| formula | space group | case | method | remark | result |
|---|---|---|---|---|---|
| O-vacancy defect near the interface of an amorphous HfO2 film on amorphous InGaZnO4 | - | 0.0 Å into the amorphous HfO2 from interface 1, total charge +1, reaction: H in the O vacancy → the vacancy + H on a nearby anion | r2SCAN + harmonic transition-state theory | one path at one site in one model; an end point may not be fully relaxed; may include a change elsewhere in the stack; more than one step, with one saddle converged; only H's modes are counted; no tunnelling; not checked against measurements | KIE (k_H/k_D) of the reverse reaction at 125 °C 5.3; KIE (k_H/k_D) of the reverse reaction at 400 °C 2.8 |
| electron-impact fragmentation of CuHF gas into the cation CuH⁺ and the atomic anion F⁻ | - | - | B2GP-PLYP-D3(BJ)//ωB97X-D3(BJ) | not checked against measurements | thermodynamic energy threshold E_thr at 0 K 9.47 eV |
| low-density amorphous InGaZnO4 (4.75 g/cm³) | - | O atom (bonded to 2 Ga and 1 Zn; 3.93 Å from the defect) at an O vacancy holding one H (charge -1; as H on metal; the missing O was bonded to 3 In; nearest metals In at 1.6 Å, In at 1.9 Å, In at 2.1 Å, Zn at 3.0 Å and Zn at 3.3 Å) | r²SCAN | not checked against measurements; a learned potential made the glass; it may ionize in a larger cell; metals trap two of the electrons, and in HSE06 such forms are almost never as stable as charge +1; without the cell's charged background, about 0.2 eV higher per unit of positive charge; with the core hole its sign may differ | initial-state O 1s core-level binding energy shift relative to the O average in the defect-free film -0.17 eV; defect-induced initial-state shift in the O 1s binding energy of the same atom -0.06 eV |
| alpha-quartz silicon dioxide | P3221 | boron incorporated on the silicon sublattice (BSi), charge +1, spin 1, about C2 symmetry, nucleus: O with 2 Si at 1.59 to 1.63 Å, 2.61 Å from the atom with the most spin, mean of 2 alike | HSE06 | a lower, rearranged state exists; HSE06, which gave the structure, may spread the hole too far | ¹⁷O A-tensor eigenvalue of smallest magnitude 2.19 MHz; principal component of A(¹⁷O) with the second-largest magnitude 2.25 MHz; ¹⁷O A-tensor eigenvalue of largest magnitude -11.5 MHz; core-polarisation term of the isotropic ¹⁷O HFCC 3.73 MHz |
| LiTaO3 (lithium tantalate) | R3c | LiNbO3-type, (0001)[2-1-10] shear, other stress components relaxed | r²SCAN | - | interatomic distance of the most elongated Ta-O neighbor pair at 0% applied shear strain 2.068 angstrom; interatomic distance of the most elongated Ta-O neighbor pair at 1.4% applied shear strain 2.088 angstrom; interatomic distance of the most elongated Ta-O neighbor pair at 3.5% applied shear strain 2.123 angstrom; interatomic distance of the most elongated Ta-O neighbor pair at 7% applied shear strain 2.198 angstrom; interatomic distance of the most elongated Ta-O neighbor pair at 10.5% applied shear strain 2.301 angstrom; interatomic distance of the most elongated Ta-O neighbor pair at 12.2% applied shear strain 2.359 angstrom |
| isolated slab with 8 metal-atom layers built from bulk ferroelectric Pca21 Hf0.5Zr0.5O2 in the (011) orientation | - | polar c axis, layer-by-layer Hf/Zr ordering, 1 adsorbed H2O per face per 37 Å² surface unit cell | r2SCAN+rVV10 | not checked against measurements; it may have no barrier to the lower form; only metastable | mid-film polar off-centering as a proportion of bulk, measured along the bulk off-centering direction 64 %; in-plane polar displacement of cations relative to anions at the film centre (magnitude) 0.194 angstrom; polar displacement of cations relative to anions at the film center, toward the positive surface 0.067 angstrom |
| InP (indium(III) phosphide) | - | interstitial copper atom (Cu_i), defect charge +1, carrier-phonon scattering not included | PBEsol (partly with r2SCAN force constants) + T-matrix and Boltzmann transport | the same calculation in r2SCAN missed its lab check on dopants that give free carriers; the defect's scattering is probably a little low; rough, as an atom is too loosely held to be harmonic | critical defect density n_c for a 10% loss of lattice thermal conductivity (LTC) at 300 K 3.9e+18 cm^-3; critical defect density n_c for a 50% loss of lattice thermal conductivity (LTC) at 300 K 5.9e+19 cm^-3 |
| Pt(111) with 3.7 F/nm² on the terrace | - | etch step *PtF + *F → PtF2(g) (the Pt is an adatom, and takes F from the terrace), in-plane supercell area: 1.07 nm2 | r2SCAN+rVV10 | its electronic state is in doubt; the open-shell product is less sure | ZPE correction to the reaction energy toward the non-interacting products -0.01 eV |
| amorphous Al2O3 with 7.2 OH per nm² | - | C atom (bonded to 3 H and Al) of intact adsorbed AlMeCl2, coverage 0.90 per nm² | HSE06 ΔSCF on r2SCAN+rVV10 geometries | not checked against measurements; one small patch, and a learned potential made the glass; the surface is metastable, as it has a lower form | core-level C 1s binding-energy shift (relative to C bonded to 3 H and Al in gaseous AlMeCl2) -1.64 eV |
| polar orthorhombic (Pca21) Hf0.5Zr0.5O2 | - | (001) film at +1% biaxial strain, one quasi-random Hf16Zr16O64 cell, uniform polarization reversal through the tetragonal structure | r2SCAN+rVV10 | - | V/N_cation at the transition state 34.07 Å3; computed band-gap energy (at the transition state) 4.92 eV |
| amorphous In-Ga oxide (In:Ga = 1:5) | - | O atom (neighbours Ga at 1.88 Å (which has 4 O), Ga at 1.88 Å (3 O), Ga at 1.97 Å (5 O); 2.94 Å from the defect) at an O vacancy (charge +1; the missing O was bonded to 1 In and 2 Ga; nearest metals Ga at 1.8 Å, Ga at 2.0 Å, In at 2.1 Å, Ga at 3.6 Å and Ga at 3.6 Å) | HSE06 on r2SCAN geometries | not checked against measurements; a learned potential made the glass; this form is never the stable one in HSE06 | isotropic ¹⁷O hyperfine constant a_iso -40.2 MHz; ¹⁷O hyperfine tensor eigenvalue closest to zero -30.5 MHz; principal value of A(¹⁷O) with the second-largest magnitude -30.8 MHz; ¹⁷O hyperfine tensor eigenvalue of greatest magnitude -59.4 MHz |
| free pair of neutral carbon and platinum atoms | - | lowest-lying state found, central collision (b = 0), energy in the centre-of-mass frame | scalar-relativistic ωB97M-V | not checked against measurements | minimum interatomic separation R_min in a collision at 300 eV 0.652 angstrom; minimum interatomic separation R_min in a collision at 1000 eV 0.4484 angstrom; minimum interatomic separation R_min in a collision at 3000 eV 0.2987 angstrom |
| bare Ru(0001) surface | - | trichloro(cyclopentadienyl)hafnium adsorbed on a full inhibitor layer of acetic acid (bound by AcOH → C2H3O2* + ½ H2; 7.6 per nm²), 1.57 nm² supercell, gas pressure 10 Pa | transition-state theory on optB88-vdW//r2SCAN+rVV10 | not checked against measurements; with estimated vibrations | log₁₀ of the equilibrium fractional surface coverage of the undissociated molecule at 250 °C, reactions excluded -9.4 |
| amorphous Si3N4 with 4.3 NH2 and 4.3 NH per nm² | - | reaction N-H* + Hf(MeCp)2Me(OMe) → N-Hf(MeCp)2Me* + MeOH (Hf(MeCp)2Me(OMe) = methoxo(methyl)bis(methylcyclopentadienyl)hafnium) at a full inhibitor layer of acetic acid (bound by AcOH + NH2* → C2H3O2* + NH3; 4.3 per nm²), 1.16 nm² cell | ωB97M-V//r2SCAN+rVV10 | not checked against measurements; a spectator ligand has slipped on or left its metal; its edge-sharing tetrahedra may be unusually reactive; one patch of a glass that a learned potential made; the slab has a lower form | transition-state level, with the zero of energy at the separated reactants 1.37 eV; barrier height measured from the adsorbed state 2.35 eV; inhibitor-induced shift in transition-state energy (inhibited minus uninhibited surface, each at its best site) 1.54 eV; reaction energy to the adsorbed products, relative to the separated reactants 0.92 eV; reaction energy from the separated reactants to the separated products 1.79 eV |
| layered hexagonal phase of Al0.75Sc0.25N with zirconium on 18.8% of the cation sites and a compensating cation-vacancy concentration of 6.25% of those sites, constrained to stay flat | - | fully relaxed, single Al24Sc12Zr9N48 SQS | r2SCAN+rVV10 | - | average Bader charge per Al atom 2.50 e; average Bader charge per Zr atom 2.32 e; average Bader charge per Sc atom 1.89 e; average Bader charge per N atom -2.16 e |
| one V atom on free-standing monolayer 1T-PtSe2 with two Se vacancies, one in each face and as close as they can be | - | where it lands | r2SCAN+rVV10 | this method missed its lab check | atom–sheet distance, measured from the sheet's mid-plane 1.08 angstrom |